Computed values

formula  case  method  Zn-C internuclear distance for the bond formed in going from reactants to products [angstrom]  Mayer bond order of the Zn–C bond formed in the reaction
the transition state of the gas-phase ligand exchange B(CH2CH3)2(CH3) + Zn(C2H5)2 → B(CH2CH3)3 + Zn(C2H5)(CH3)  singlet path, step 1 of 2  ωB97X-D3(BJ)  2.54  0.10